Q: What does LAK on r2SCAN geometries give for an O atom (bonded to 1 In, 2 Ga and 1 Zn; 2.77 Å from the defect) at interstitial H (charge -1; as H on metal; nearest metals Zn at 1.6 Å, In at 2.0 Å, In at 2.7 Å, Ga at 3.1 Å and In at 3.4 Å) in amorphous In-Ga-Zn-O (In:Ga:Zn = 3:1:1) (remark: such values missed their lab check; a learned potential made the glass; usually not the lowest form at this charge)?
A: The C_Q(¹⁷O) is 2.83 MHz.

Task: estimate the LAK on r2SCAN geometries result for an O atom (neighbours Zn at 1.88 Å (which has 4 O), Zn at 1.95 Å (4 O), Zn at 1.99 Å (4 O), Zn at 2.02 Å (4 O); 2.68 Å from the defect) at an O vacancy with one H 2.3 Å away (charge -1; as H on metal; the missing O was bonded to 2 Ga and 1 Zn; the metals nearest to the vacant site are Ga at 1.6 Å, Ga at 1.8 Å, Zn at 2.5 Å, Zn at 2.9 Å and Zn at 3.3 Å) in amorphous Ga-Zn oxide (Ga:Zn = 1:5) (remark: such values missed their lab check; a learned potential made the glass; metals trap two of the electrons, and in HSE06 such forms are almost never as stable as charge +1).
Answer: C_Q(¹⁷O) 2.14 MHz and electric field gradient asymmetry parameter 0.59

Task: estimate the HSE06 on r2SCAN geometries result for an O atom (bonded to 3 In and 1 Zn at 1.92 to 2.29 Å) in amorphous In-Zn-O with In:Zn = 2:1 (sample 4, generated by quenching, no defect introduced) (remark: such values missed their lab check; a learned potential made the glass).
Answer: C_Q(¹⁷O) 3.47 MHz

Task: estimate the HSE06 on r2SCAN geometries result for an O atom (bonded to 2 In and 1 Ga; to 3 In and 1 Ga without the defect; 2.65 Å from the defect) at an O vacancy holding one H (charge -1; as H on metal; the missing O was bonded to 1 In and 2 Ga; nearest metals In at 1.7 Å, Ga at 1.9 Å, Ga at 2.4 Å, In at 3.2 Å and Ga at 3.4 Å) in amorphous In-Ga-O with In:Ga = 2:1 (remark: such values missed their lab check; a learned potential made the glass; it may ionize in a larger cell; metals trap two of the electrons, and in HSE06 such forms are almost never as stable as charge +1).
Answer: C_Q(¹⁷O) 5.23 MHz

Q: What does HSE06 on r2SCAN geometries give for an O atom (bonded to 1 In and 2 Ga at 1.83 to 2.18 Å) (the lower in coupling of 2 such) in amorphous In-Ga-O with In:Ga = 1:5 (sample 6, generated by quenching, no defect introduced) (remark: such values missed their lab check; a learned potential made the glass)?
A: The C_Q(¹⁷O) is 5.37 MHz.

Q: What does r2SCAN give for an O atom (bonded to 2 In and 1 Ga; 3.75 Å from the defect) at an O vacancy (charge +2; the missing O was bonded to 3 In and 1 Ga; nearest metals In at 1.9 Å, In at 2.2 Å, Ga at 2.4 Å, In at 2.6 Å and In at 3.3 Å) in amorphous In-Ga-O with In:Ga = 3:1 (remark: such values missed their lab check; a learned potential made the glass)?
A: The C_Q(¹⁷O) is 4.48 MHz and the electric field gradient asymmetry parameter is 0.20.

Q: What does r2SCAN give for an O atom (bonded to 3 In and 1 Zn; 3.35 Å from the defect) at an O vacancy (charge 0; the missing O was bonded to 2 In, 1 Ga and 1 Zn; nearest metals Zn at 1.4 Å, In at 1.8 Å, In at 2.3 Å, Ga at 2.7 Å and Ga at 3.8 Å) in amorphous In-Ga-Zn oxide (In:Ga:Zn = 2:3:1) (remark: such values missed their lab check; a learned potential made the glass)?
A: The C_Q(¹⁷O) is 1.30 MHz and the electric field gradient asymmetry parameter is 0.74.

Task: estimate the LAK on r2SCAN geometries result for an O atom (bonded to 1 In, 1 Ga and 1 Zn; to 1 In, 1 Ga and 2 Zn without the defect; 3.85 Å from the defect) at interstitial H (charge +1; as a hydroxyl; nearest metals Zn at 2.4 Å, Ga at 2.4 Å, Zn at 2.6 Å, In at 2.7 Å and Ga at 2.8 Å) in amorphous In-Ga-Zn-O (In:Ga:Zn = 1:1:4) (remark: such values missed their lab check; a learned potential made the glass; includes a lasting rearrangement of the glass).
Answer: C_Q(¹⁷O) 4.87 MHz

Task: estimate the HSE06 on r2SCAN geometries result for an O atom (bonded to 1 In and 2 Ga; 3.51 Å from the defect) at interstitial H (charge +1; as a hydroxyl; nearest metals Zn at 2.3 Å, In at 2.6 Å, Ga at 2.8 Å, Zn at 2.9 Å and Ga at 2.9 Å) in amorphous In-Ga-Zn-O (In:Ga:Zn = 1:3:2) (remark: such values missed their lab check; a learned potential made the glass; includes a lasting rearrangement of the glass).
Answer: C_Q(¹⁷O) 5.14 MHz

Task: estimate the r2SCAN result for an O atom (bonded to 2 In and 2 Zn at 1.99 to 2.18 Å) in amorphous In-Zn oxide (In:Zn = 1:2) (defect-free, quenched sample 6) (remark: such values missed their lab check; a learned potential made the glass).
Answer: C_Q(¹⁷O) 2.74 MHz and electric field gradient asymmetry parameter 0.43

Q: What does r2SCAN give for an O atom (bonded to 1 In and 2 Ga at 1.82 to 2.15 Å) in amorphous In-Ga-Zn-O (In:Ga:Zn = 1:4:1) (sample 3, generated by quenching, no defect introduced) (remark: such values missed their lab check; a learned potential made the glass)?
A: The C_Q(¹⁷O) is 4.70 MHz and the electric field gradient asymmetry parameter is 0.68.

Task: estimate the HSE06 on r2SCAN geometries result for an O atom (bonded to 4 Zn at 1.92 to 2.01 Å) in amorphous In-Zn-O with In:Zn = 1:1 (sample 5, generated by quenching, no defect introduced) (remark: such values missed their lab check; a learned potential made the glass).
Answer: C_Q(¹⁷O) -2.78 MHz

Task: estimate the r2SCAN result for an O atom (neighbours Ga at 1.94 Å (which has 5 O), In at 2.20 Å (6 O), In at 2.22 Å (5 O), In at 2.46 Å (5 O); 1.55 Å from the defect) at an O vacancy (charge 0; the missing O was bonded to 2 In and 1 Ga; nearest metals Ga at 1.6 Å, In at 1.7 Å, In at 2.7 Å, In at 2.9 Å and Ga at 3.4 Å) in amorphous In-Ga-O with In:Ga = 1:2 (remark: such values missed their lab check; a learned potential made the glass).
Answer: C_Q(¹⁷O) -2.11 MHz and electric field gradient asymmetry parameter 0.20

Task: estimate the LAK on r2SCAN geometries result for an O atom (bonded to 1 In and 2 Zn; 2.93 Å from the defect) at interstitial H (charge -1; as H on metal; nearest metals Zn at 1.7 Å, Zn at 1.7 Å, Zn at 2.1 Å, Zn at 2.6 Å and In at 3.1 Å) in amorphous In-Zn-O with In:Zn = 1:5 (remark: such values missed their lab check; a learned potential made the glass; usually not the lowest form at this charge).
Answer: C_Q(¹⁷O) 3.92 MHz

Q: What does r2SCAN give for an O atom (bonded to 1 In, 1 Ga and 1 Zn at 1.82 to 2.31 Å) in amorphous In-Ga-Zn-O (In:Ga:Zn = 3:2:1) (sample 5, generated by quenching, no defect introduced) (remark: such values missed their lab check; a learned potential made the glass)?
A: The C_Q(¹⁷O) is 4.06 MHz and the electric field gradient asymmetry parameter is 0.83.

Q: What does LAK on r2SCAN geometries give for an O atom (bonded to 1 In, 1 Ga and 2 Zn; to 1 Ga and 3 Zn without the defect; 2.51 Å from the defect) at interstitial H (charge -1; as H on metal; nearest metals Ga at 1.7 Å, Zn at 1.7 Å, Zn at 2.7 Å, Ga at 3.3 Å and Ga at 3.3 Å) in am-InGaZnO4 (remark: such values missed their lab check; a learned potential made the glass; usually not the lowest form at this charge; includes a lasting rearrangement of the glass)?
A: The C_Q(¹⁷O) is -1.79 MHz.

Q: What does r2SCAN give for an O atom (bonded to 1 In and 3 Zn; 3.80 Å from the defect) at interstitial H (charge -1; as a hydroxyl; nearest metals Zn at 2.5 Å, In at 2.5 Å, In at 2.7 Å, In at 2.8 Å and In at 3.0 Å) in amorphous In-Ga-Zn-O (In:Ga:Zn = 4:1:1) (remark: such values missed their lab check; a learned potential made the glass; metals trap two of the electrons, and in HSE06 such forms are almost never as stable as charge +1; includes a lasting rearrangement of the glass)?
A: The C_Q(¹⁷O) is -2.27 MHz and the electric field gradient asymmetry parameter is 0.54.

Q: What does LAK on r2SCAN geometries give for an O atom (bonded to 3 In; 3.65 Å from the defect) at an O vacancy (charge +2; the missing O was bonded to 3 In; nearest metals In at 2.0 Å, In at 2.1 Å, In at 2.2 Å, In at 3.4 Å and In at 3.6 Å) in am-In2O3 (remark: such values missed their lab check; a learned potential made the glass)?
A: The C_Q(¹⁷O) is 3.82 MHz.

Task: estimate the HSE06 on r2SCAN geometries result for an O atom (neighbours Zn at 1.91 Å (which has 4 O), Zn at 1.96 Å (3 O), Zn at 2.00 Å (4 O), Zn at 2.14 Å (4 O); 2.91 Å from the defect) at an O vacancy (charge +2; the missing O was bonded to 3 Zn; nearest metals Zn at 1.8 Å, Zn at 1.9 Å, Ga at 3.0 Å, Ga at 3.1 Å and Ga at 3.2 Å) in amorphous Ga-Zn-O with Ga:Zn = 1:2 (remark: such values missed their lab check; a learned potential made the glass; includes a lasting rearrangement of the glass).
Answer: C_Q(¹⁷O) -3.55 MHz and electric field gradient asymmetry parameter 0.67

Q: What does r2SCAN give for an O atom (bonded to 2 In and 2 Zn; 3.55 Å from the defect) at interstitial H (charge -1; as a hydroxyl; nearest metals In at 2.7 Å, Zn at 2.7 Å, Ga at 2.8 Å, Zn at 2.8 Å and Zn at 3.3 Å) in amorphous In-Ga-Zn oxide (In:Ga:Zn = 5:1:6) (remark: such values missed their lab check; a learned potential made the glass; it may ionize in a larger cell; metals trap two of the electrons, and in HSE06 such forms are almost never as stable as charge +1)?
A: The C_Q(¹⁷O) is -2.14 MHz and the electric field gradient asymmetry parameter is 0.41.

Task: estimate the r2SCAN result for an O atom (bonded to 3 Ga at 1.81 to 1.86 Å) in amorphous Ga2O3 (defect-free, quenched sample 7) (remark: such values missed their lab check; a learned potential made the glass).
Answer: C_Q(¹⁷O) 5.35 MHz and electric field gradient asymmetry parameter 0.13

Task: estimate the HSE06 on r2SCAN geometries result for an O atom (bonded to 1 In, 1 Ga and 1 Zn; 2.68 Å from the defect) at an O vacancy (charge +2; the missing O was bonded to 1 In, 1 Ga and 1 Zn; nearest metals In at 2.1 Å, Zn at 2.3 Å, Ga at 2.6 Å, Ga at 3.7 Å and Ga at 3.9 Å) in amorphous In-Ga-Zn-O (In:Ga:Zn = 1:2:1) (remark: such values missed their lab check; a learned potential made the glass).
Answer: C_Q(¹⁷O) 5.50 MHz

Task: estimate the r2SCAN result for an O atom (bonded to 1 In and 2 Zn; to 2 In and 1 Zn without the defect; 3.67 Å from the defect) at interstitial H (charge -1; as a hydroxyl; nearest metals In at 2.5 Å, Zn at 2.5 Å, Zn at 2.6 Å, Zn at 2.6 Å and Zn at 2.7 Å) in amorphous In-Zn-O with In:Zn = 1:3 (remark: such values missed their lab check; a learned potential made the glass; it may ionize in a larger cell; metals trap two of the electrons, and in HSE06 such forms are almost never as stable as charge +1; includes a lasting rearrangement of the glass).
Answer: C_Q(¹⁷O) -4.94 MHz and electric field gradient asymmetry parameter 0.81

Task: estimate the HSE06 on r2SCAN geometries result for an O atom (bonded to 2 Ga and 1 Zn; 3.15 Å from the defect) at interstitial H (charge -1; as a hydroxyl; nearest metals Ga at 2.3 Å, Ga at 2.3 Å, Zn at 3.0 Å, Ga at 3.0 Å and Ga at 3.1 Å) in amorphous Ga-Zn-O with Ga:Zn = 5:1 (remark: such values missed their lab check; a learned potential made the glass; the structure isn't a minimum in HSE06; metals trap two of the electrons).
Answer: C_Q(¹⁷O) 5.22 MHz

Task: estimate the HSE06 on r2SCAN geometries result for an O atom (bonded to 2 Ga and 1 Zn; 3.84 Å from the defect) at an O vacancy holding one H (charge -1; as H on metal; the missing O was bonded to 3 Ga; nearest metals Ga at 1.5 Å, Ga at 1.7 Å, Ga at 2.1 Å, Zn at 3.6 Å and Ga at 3.6 Å) in amorphous Ga-Zn-O with Ga:Zn = 2:1 (remark: such values missed their lab check; a learned potential made the glass; metals trap two of the electrons).
Answer: C_Q(¹⁷O) 5.06 MHz

Q: What does r2SCAN give for an O atom (bonded to 1 Ga and 2 Zn at 1.82 to 1.92 Å) in amorphous In-Ga-Zn oxide (In:Ga:Zn = 2:1:3) (defect-free, quenched sample 7) (remark: such values missed their lab check; a learned potential made the glass)?
A: The C_Q(¹⁷O) is -3.15 MHz and the electric field gradient asymmetry parameter is 0.76.

Task: estimate the HSE06 on r2SCAN geometries result for an O atom (bonded to 1 In, 2 Ga and 1 Zn; 3.05 Å from the defect) at interstitial H (charge +1; as a hydroxyl; nearest metals Zn at 2.3 Å, Zn at 2.4 Å, Zn at 2.5 Å, Zn at 2.6 Å and In at 2.8 Å) in amorphous In-Ga-Zn-O (In:Ga:Zn = 1:3:6) (remark: such values missed their lab check; a learned potential made the glass; includes a lasting rearrangement of the glass).
Answer: C_Q(¹⁷O) -2.77 MHz

Q: What does LAK on r2SCAN geometries give for an O atom (bonded to 1 In, 1 Ga and 1 Zn; to 1 In, 1 Ga and 2 Zn without the defect; 3.36 Å from the defect) at interstitial H (charge -1; as H on metal; nearest metals Zn at 1.6 Å, Ga at 1.8 Å, Zn at 2.9 Å, Ga at 3.0 Å and Ga at 3.3 Å) in amorphous In-Ga-Zn oxide (In:Ga:Zn = 1:1:2) (remark: such values missed their lab check; a learned potential made the glass; usually not the lowest form at this charge; includes a lasting rearrangement of the glass)?
A: The C_Q(¹⁷O) is 3.83 MHz.

Task: estimate the HSE06 on r2SCAN geometries result for an O atom (bonded to 2 In and 1 Zn at 1.91 to 2.06 Å) in amorphous In-Ga-Zn oxide (In:Ga:Zn = 2:1:2) (defect-free, quenched sample 5) (remark: such values missed their lab check; a learned potential made the glass).
Answer: C_Q(¹⁷O) 5.17 MHz

Task: estimate the HSE06 on r2SCAN geometries result for an O atom (bonded to 2 Ga and 2 Zn; 3.64 Å from the defect) at interstitial H (charge -1; as H on metal; nearest metals Zn at 1.6 Å, Zn at 1.8 Å, Ga at 2.9 Å, Zn at 3.2 Å and Zn at 3.3 Å) in amorphous Ga-Zn-O with Ga:Zn = 1:1 (remark: such values missed their lab check; a learned potential made the glass; usually not the lowest form at this charge; the sign means little, as η is near 1).
Answer: C_Q(¹⁷O) -2.64 MHz